Simulation summary

According to HSE06, trigonal Ti₂CN₄ [P3̄m1, #164] has a calculated bandgap of 1.84 eV.
According to HSE06, rhombohedral magnesium telluride [R3m, #160] has a calculated bandgap of 3.26 eV. Measurements on MgTe (zincblende, F-43m) find a band gap of 3.4 eV (direct, low temperature).